First-principles data

At the PBEsol level, interstitial Be in HfO2 (Pca21) (in the lowest form on its migration path) (remark: not checked against measurements) shows a minimum eigenvalue of the elastic dipole tensor P(q = +2), electron chemical potential at the VBM (positive for a defect that expands the host) of -4.0 eV, a median eigenvalue of P_ij for q = +2 and E_F = E_v (positive = lattice expansion) of 5.4 eV and a P_max(q = +2, E_F = E_VBM), largest eigenvalue of the elastic dipole tensor (positive = expansion) of 13.7 eV.